{"formula": "free-standing (001) slab of monoclinic (P21/c) Hf0.5Zr0.5O2 with 6 cation layers", "case": "Hf and Zr in alternate planes, 2×1 cell, bare, doped with 1 Si for Hf per 53 Å² cell, dopants in the middle layers", "xc": "r2SCAN+rVV10", "remark": "not checked against measurements", "Si incorporation energy with uptake of α-cristobalite SiO2 and release of monoclinic HfO2 [eV per Si]": 1.073}
{"formula": "free-standing (-111) slab of monoclinic (P21/c) ZrO2 with 6 cation layers", "case": "with 2 H2O taken up on each face, doped with 1 Si for Zr per 44 Å² cell, dopants in the middle layers", "xc": "PBEsol on r2SCAN+rVV10 geometries", "remark": "not checked against measurements", "Si incorporation energy with uptake of α-cristobalite SiO2 and release of monoclinic ZrO2 [eV per Si]": 1.975}
{"formula": "Pca2_1 HfO2 (010) slab in vacuum (6 cation layers)", "case": "polar axis c, 2×1 cell, bare, doped with 1 Si for Hf per 53 Å² cell, dopants in the outermost cation layer at the face with the higher vacuum level before doping", "xc": "PBEsol on r2SCAN+rVV10 geometries", "remark": "not checked against measurements", "Si incorporation energy with uptake of α-cristobalite SiO2 and release of monoclinic HfO2 [eV per Si]": -0.322, "change in vacuum level difference upon doping (initially higher-E_vac face minus initially lower-E_vac face) [eV]": -0.15}